Computed values

triclinic Ag$_3$Au$_4$Sn$_2$ (space group P-1, triclinic) by DFT-r2SCAN => absorptive part of the interband relative permittivity at 0.5 eV 72, absorptive part of the interband relative permittivity at 0.75 eV 75, absorptive part of the interband relative permittivity at 1 eV 64, absorptive part of the interband relative permittivity at 1.25 eV 44, absorptive part of the interband relative permittivity at 1.5 eV 29, absorptive part of the interband relative permittivity at 2 eV 17